Simulation summary

Formula  Space group  System  Theory  ΔEf [eV atom⁻¹]
HfGa2-type Al2Ti  -  -  r²SCAN  -0.5
Sc2NiSi  P21/m  -  r²SCAN  -0.7
Tc2Si  I4/mmm, no. 139  -  r²SCAN  -0.4
Ba2GeS4  Pnma, no. 62  -  r²SCAN  -1.7
Ti3Ba4O10  Fmm2, no. 42  -  r²SCAN  -3.4
Rh7B3  P63mc, no. 186  -  r²SCAN  -0.3
NiPrP  P63/mmc, no. 194  -  r²SCAN  -1.2
Pb4AuPd  I422, no. 97  -  r²SCAN  -0.1
Ca3Al2N4  C2/c  -  r²SCAN  -1.3
CaMg5O6  C2/m  -  r²SCAN  -2.9
thortveitite-type scandium digermanate  -  -  r2SCAN0  -2.8
ZnSrSe2  Amm2, no. 38  nonmagnetic calculation  r2SCAN+rVV10  -1.5
InCa4Ge4  C2/c, no. 15  -  r²SCAN  -0.7
ScNb2O6  P42/mnm  -  r2SCAN+rVV10  -3.2
barytocalcite barium calcium carbonate  -  -  r²SCAN  -2.4
Ni4LaAs2  P42/mnm, no. 136  -  r²SCAN  -0.6
CaCu5-type Fe5Y  -  -  r²SCAN  0.0
Al10Si2O19  Pm  -  r2SCAN+rVV10  -3.2
HfScN2  R-3m, no. 166  -  r²SCAN  -2.1
AlZnSbTe  R3m, no. 160  -  r2SCANh  -0.5
V6GeSi  Pm-3, no. 200  -  r²SCAN  -0.4
CaNi2Si  P63/mmc  -  r²SCAN  -0.5
W3B2  Cmmm, no. 65  -  r²SCAN  -0.3
RhW  Pmma, no. 51  -  GGA-PBEsol  -0.2
Sn2Ba3  I4/mmm, no. 139  -  r2SCAN+rVV10  -0.6
Cu2ZnSiTe3S  P1  -  r²SCAN  -0.3
Pb2TeSe  R-3m, no. 166  -  r²SCAN  -0.6
Cr8Fe3MgO16  P-4m2, no. 115  -  r2SCANh  -2.4
Be2ZnTe3  Imm2, no. 44  -  r²SCAN  -0.5
ThAsSe  P4/nmm, no. 129  -  r2SCAN+rVV10  -1.7
ScZnCsS3  Cmcm, no. 63  -  r²SCAN  -1.7
Cu16Mg6Si7  Fm-3m, no. 225  -  GGA-PBEsol  -0.2